compound & symmetry & case & theory & remark & result \\
\hline
KTaF6 & Fm-3m & - & HSE06 & without LO-TO splitting & ω$_{max}$(Γ) 706 cm^-1 \\
titanium iridium ruthenium germanide TiIrRuGe & I$\bar{4}$m2 & - & PET-OMat-S (machine-learned potential) & - & V/N 14.4 Å3/atom \\
CuSiO$_{3}$ & Pmma & +1% (001) biaxial strain, out-of-plane dimension fixed & rVV10 & not the ground state & maximum spin magnetic moment on a single atom 0.665 Bohr magnetons; strain energy E$_{s}$ 1.516 meV per atom; mean in-plane normal stress in the tension-positive convention 2.022 GPa \\
RbCsH$_{2}$Te$_{2}$ & Pm & - & r²SCAN+SOC & - & directional harmonic mean hole mass ⟨1/m$_{h}$*⟩⁻¹ 0.728 mₑ \\
CuSi2P3 & Imm2 & - & PBEsol & - & calculated energy gap 0.00 eV \\
ordered GaTe$_{0.75}$Se$_{0.25}$ & P3m1 & +0.75% shear, axes [0001] and [11$\bar{2}$0] & MACE-MPA-0+D3(BJ) (machine-learned potential) & without LO-TO splitting & ω$_{max}$(Γ) 257 cm^-1 \\
potassium lithium hafnium selenide K$_{2}$Li$_{2}$HfSe$_{4}$ & C2/m & - & WC & doubtful & directional harmonic mean hole mass ⟨1/m$_{h}$*⟩⁻¹ 0.504 mₑ \\
delafossite CoPdO$_{2}$ & - & - & PET-OMat-S (machine-learned potential) & - & V/N 10.5 Å3/atom \\
aluminum yttrium oxide AlYO$_{3}$ & P2$_{1}$/m & - & HSE06 & - & calculated direct band gap 4.429 eV \\
GaInB$_{2}$P$_{4}$ & Amm2 & - & r²SCAN & - & density 4.073 g cm⁻³; average nearest-neighbor distance ⟨d$_{NN}$⟩ 2.139 angstrom; a 3.539 angstrom; unit cell dimension b 7.101 angstrom; c lattice constant 10.71 angstrom; avg. 1NN shell distance (P site) 2.203 angstrom \\
3C-CrBaO$_{3}$ & - & - & PBEsol & not the ground state & lowest zone-center optical phonon frequency (negative if imaginary) -132.7 cm^-1 \\
HgCd$_{3}$S$_{2}$Se$_{2}$ & R3m & +3.38% shear, axes [0001] and [11$\bar{2}$0] & PET-OMat-S (machine-learned potential) & - & lowest zone-center optical phonon frequency (negative if imaginary) 22.49 cm^-1 \\